We ran DFT (r2SCAN) on MnCuP (space group P4/nmm) and found that its maximum local magnetic moment is 3.64 Bohr magnetons, its magnetic polarization J is 0.00 T and its FM stabilisation energy against the most favourable competing order is -381.3 meV per magnetic atom.

When IrSiTe3 (space group R-3) is calculated with r2SCAN+rVV10, the mean atomic volume is 26.6 Å³ per atom.

We ran G₀W₀@r2SCAN on LiMgAlF6 (space group P312) (start: r²SCAN) and found that its minimum over k of E_c(k) − E_v(k) in r2SCAN-based G0W0 is 13.39 eV and its offset of the smallest direct gap above the band gap in G0W0 starting from r2SCAN is 0.00 eV.

When SrCr2O4 (space group Pmmn) is calculated with r2SCAN+U, the maximum local magnetic moment is 2.43 Bohr magnetons, the magnetic polarization J is 0.00 T and the FM stabilisation energy against the most favourable competing order is -30 meV per magnetic atom.

When RbSnCl3 (space group R3m) is calculated with DFT (r2SCAN), the heat of formation is -1.57 eV/atom.

We ran hybrid DFT (HSE06) on Al3BO6 (space group P31m) and found that its computed bandgap is 7.53 eV.

When HgIBr (space group Pca21) is calculated with r2SCAN+D4, the lattice energy U_L is 77.6 kJ/mol.

When In(OH)3 (space group Cc) is calculated with r2SCAN+rVV10, the computed minimum direct band gap is 3.59 eV. Measurements on In(OH)3 (Im-3) find a band gap of 5.17 eV.

When VW3O6 (space group Pc) is calculated with r2SCAN+U, the density is 10.15 g/cc and the formation energy with respect to competing phases is 212 meV/atom.

When Lu10Mn12CuC18 (space group I-43m) is calculated with DFT (r2SCAN), the maximum local magnetic moment is 1.73 Bohr magnetons, the magnetic polarization J is 0.00 T, the magnitude of the spin polarization at the Fermi level is 0.0 % and the FM stabilisation energy against the most favourable competing order is -140 meV per magnetic atom.

We ran r2SCAN+rVV10 on Ba2ZnBiN (space group P21/m) and found that its modulus of rigidity is 11.2 GPa and its Young modulus is 26.9 GPa.

We ran DFT (r2SCAN) on FeBe5 (space group P-3m1) and found that its maximum local magnetic moment is 2.37 Bohr magnetons, its magnetic polarization J is 0.50 T, its magnitude of the spin polarization at the Fermi level is 14 % and its FM stabilisation energy against the most favourable competing order is 24 meV per magnetic atom.

We ran r2SCAN+U on NaCr2F6 (space group Cccm) and found that its mean atomic volume is 14.5 Å³ per atom.

We ran r2SCAN+U on LiV2O5 (space group Cm) and found that its density is 3.23 g/cc and its formation energy with respect to competing phases is 66 meV/atom.

We ran DFT (r2SCAN) on VMnB4 (space group P6/mmm) and found that its mean atomic volume is 7.9 Å³ per atom.

When LiRu2Si2 (space group I4/mmm) is calculated with DFT-PBE, the heat of formation is -0.39 eV/atom.

When Ar2NaIF6 (space group Fm-3m) is calculated with DFT (r2SCAN), the net magnetization is 0.00 μ_B/atom.

When GdPtIn (space group Pnma) is calculated with DFT (r2SCAN), the net magnetization is 2.42 μ_B/atom.

When CeScPaO6 (space group Imm2) (no spin) is calculated with DFT (r2SCAN), the heat of formation is -3.81 eV/atom.

When Ba3AsI3 (space group I4132) is calculated with r2SCAN+rVV10, the net magnetization is 0.00 μ_B/atom.

We ran DFT (r2SCAN) on BaAg2S2 (space group P-3m1) and found that its net magnetization is 0.00 μ_B/atom.

We ran r2SCAN+rVV10 on YCoGeH2 (space group P-6m2) and found that its heat of formation is -0.46 eV/atom.

We ran DFT (r2SCAN) on Li8CrO6 (space group P63cm) (remark: the magnetic order is undecided) and found that its maximum local magnetic moment is 1.48 Bohr magnetons, its magnetic polarization J is 0.00 T and its FM stabilisation energy against the most favourable competing order is 0.0 meV per magnetic atom.

We ran hybrid DFT (HSE06) on 6R-PbI2 and found that its computed bandgap is 2.93 eV. When PbI2 (hexagonal, P-3m1) is measured, the band gap is 2.3 eV (300 K, direct).